Calculated properties

GaYGe in P3m1, no. 156, (11-20) face, 8.2 Å slab | DFT-r2SCAN | work function 4.17 eV
TiO in P-62m, Rh substituting for Ti (3-fold site), 1 in 18 | r²SCAN+SOC | density of states within about 0.4 eV of the Fermi level 0.245 states/eV per atom
HgCd₅Te₆ in R3, no. 146, V_Cd[0] center (site 1 of 3), calculated in a cell of 24 atoms | DFT-r2SCAN (remark: doubtful: the moment doesn't fit the electron count, so bands are partly filled on this k-mesh) | net spin moment of the cell 1.18 μB | largest spin moment on one atom 0.157 μB
Pt4Ag2Se7S in C2, far pair | DFT-PBEsol | density of states within about 0.4 eV of the Fermi level 0.449 states/eV per atom | interaction energy of the pair (negative for attraction) 0.043 eV